PBE+D3(BJ) run on SbVSe4 (P2/m), 2D form, 2 ML finished: cleavage energy = 0.49 J m⁻²